Simulation summary

Within DFT (PBE), Mo5N8W3 (space group Cm) (+1% biaxial strain in the (001) plane) is found to have an electronic density of states near the Fermi level (within about 0.4 eV) of 0.382 states/eV per atom.

BiSbSe3 (space group Cm) was studied in PET-OMat-S+D3(BJ) (machine-learned potential) (remark: without LO-TO splitting), where its maximum zone-center phonon frequency (no LO-TO splitting) equals 194 cm⁻¹.

Within DFT (r2SCAN), As4Ga5P (space group Cm) (on the lattice of In5PAs4) is found to have an average nearest-neighbor distance ⟨dNN⟩ of 2.609 Å and a ⟨d⟩ from the Ga site to its 4 NNs of 2.628 Å.

Within DFT (LDA), AuInO2 (space group R-3m) (on the lattice of AgInO2) (remark: without LO-TO splitting) is found to have a maximum zone-center phonon frequency (no LO-TO splitting) of 629 cm⁻¹.